First-principles data

r2SCAN meta-GGA predicts that a (110) thin film of Rb2TeO2F4 (about 10 Å thick ({10-10} on the underlying hexagonal axes), with Tl for the outermost Rb) has an ionization potential (IP) of 6.74 eV.
DFT-LDA gives orthorhombic In4N2AsSb (Pmm2, no. 25) a DOS within ~0.4 eV of EF of 0.261 states/eV per atom.
HSE12 gives tetragonal ScRh2Ni (P4/mmm, no. 123) a DOS within ~0.4 eV of EF of 0.617 states/eV per atom.
r2SCAN meta-GGA gives the (10-10) surface of Ti6CoSe2 (P-62m) (17.8 Å film) a DOS within ~0.2 eV of EF of 0.702 states/eV per atom, a DOS spin polarization near EF of 10.63 % and a maximum spin magnetic moment on a single atom of 1.016 Bohr magnetons.
SG4 gives monoclinic LaAg5Zn7 (C2, no. 5) a DOS within ~0.4 eV of EF of 0.461 states/eV per atom.
DFT-LDA predicts that a (100) slab of tetragonal Sc2BiO (P4/nmm, no. 129) (10.5 Å film) has an E_vac − EF of 3.46 eV.
SOGGA predicts that a (11-20) slab of rhombohedral Cd2Zn3Se5 (R3m, no. 160) (6.1 Å film) has a calculated lowest direct band-gap energy E_dir of 1.677 eV.
HSE06 hybrid DFT gives cubic CdHg3S4 (Pm-3m, no. 221) (remark: doubtful: it includes the strain energy of another functional's geometry) an energy of mixing ΔE_mix (reference states: CdS and HgS, both in space group Fm-3m) of 2.135 meV/atom.
rVV10 predicts that Te substituting for S (site 2 of 2) in Al2S2ClBr (Cm) (1 in 12) has a substitution energy of 1.53 eV.
r²SCAN+rVV10 gives the (110) surface of CoPtCu (P4mm) (5.7 Å film) an E_vac − EF of 5.09 eV.
DFT (PBEsol) gives an indium-for-antimony substitution (In_Sb) (4-fold site) in orthorhombic LaCuPdSb2 (Cmme, no. 67) (1 in 12) a substitution energy of 0.04 eV.
HSE12s predicts that a germanium-for-aluminum substitution (Ge_Al) (6-fold site) in trigonal Cu2Al3 (P-3m1, no. 164) (1 in 18) has a DOS within ~0.4 eV of EF of 0.237 states/eV per atom.
r2SCAN meta-GGA predicts that SrGaN (P4/nmm) has a DOS within ~0.2 eV of EF of 0.164 states/eV per atom.
r2SCAN meta-GGA predicts that the (001) surface of GeSiO4 (P-421m) (5.6 Å film) has an electron affinity (EA) of 4.73 eV.
r²SCAN+D3(BJ) predicts that a freestanding sheet of rhombohedral Ti2PSe2 (R-3m, no. 166) (2 layers) has an E_vac − EF of 5.44 eV.
r²SCAN+rVV10 predicts that Br substituting for S (site 2 of 3) in Cu3AsS4 (Pmn21) (1 in 16) has a substitution energy of 0.24 eV.
GAM predicts that P substituting for Sb (6-fold site) in YPd6Sb4 (P-6m2) (1 in 12) has a DOS within ~0.4 eV of EF of 0.473 states/eV per atom.
HSE12 gives a (110) film of LaNi3Zn2 (about 12 Å thick (on the ordered crystal's own axes)) a calculated band-gap energy of 0.00 eV.
HSE06 hybrid DFT gives a (110) slab of tetragonal VSnO4 (I41md, no. 109) (9.2 Å film) (remark: doubtful: it includes the strain energy of another functional's geometry) an E_surf of 1.10 J/m^2.
HSE06 hybrid DFT predicts that a (10-10) slab of trigonal WTi2O6 (P-31m, no. 162) (4.3 Å film) has a maximum spin magnetic moment on a single atom of 0.494 Bohr magnetons.
WC gives a rhodium-for-aluminum substitution (Rh_Al) in sodalite-type Ca4Al6O13 (1 in 12) a net spin magnetisation per cell of 2 Bohr magnetons and a maximum spin magnetic moment on a single atom of 1.283 Bohr magnetons.
PBEsol+DMFT predicts that a neutral Co vacancy in Hf3RhCo2 (P4/mmm) (24-atom cell) has a maximum long-time d-shell magnetic moment in the paramagnetic phase of 0.616 Bohr magnetons and a maximum short-time (τ = 0) d-shell moment of 1.506 Bohr magnetons.
HSE06 hybrid DFT gives a (100) slab of tetragonal Cs2Rb2OAt2 (I4/mmm, no. 139) (11.3 Å film) a calculated band-gap energy of 1.95 eV.
N12 predicts that the (11-20) surface of SrCu2Se2 (P-3m1) (6.2 Å film) has a calculated band-gap energy of 1.00 eV.
r²SCAN-L gives a cadmium-for-hafnium substitution (Cd_Hf) in orthorhombic HfCoSi (Pnma, no. 62) (1 in 8) a DOS within ~0.4 eV of EF of 0.678 states/eV per atom.
LAK predicts that a rubidium-on-potassium substitution (next to 6 Br) in Br4HK5 (I4/mmm, no. 139) (site fraction 1/15) (remark: doubtful: it includes the strain energy of another functional's geometry) has a substitution energy of 0.08 eV.
DFT (PBEsol) predicts that a (100) thin film of Zr2PdH2 (about 8 Å thick, with Br for the outermost H) has a thickness between the outermost atoms of 8.563 Å and a substituent–host NN distance in the slab of 2.714 Å.
PBEsol+D3 gives a (010) slab of monoclinic MgCu2SiSSe3 (Cm, no. 8) (7.9 Å film) an ionization potential (IP) of 5.54 eV.
r2SCAN meta-GGA gives a (001) thin film of WNiSi (about 10 Å thick (on the ordered crystal's own axes), with Mo for the outermost W) a DOS within ~0.2 eV of EF of 0.583 states/eV per atom.
DFT (PBEsol) predicts that a neutral selenium vacancy (V_Se) (site 1 of 2) in monoclinic Pb2SeTe (C2/m, no. 12) (36-atom cell, from the pure elements) has a defect formation energy of 2.23 eV.
DFT (PBEsol) gives a neutral barium vacancy (V_Ba) in rhombohedral Ba2CaBiO6 (R-3, no. 148) (30-atom cell) a DOS within ~0.4 eV of EF of 0.983 states/eV per atom.
HSE06+D3(BJ) predicts that monoclinic Sn3PtS4Se4 (Pm, no. 6) has a calculated largest energy gap near the Fermi level of 1.328 eV and a calculated gap between the highest occupied and lowest unoccupied levels of 1.328 eV.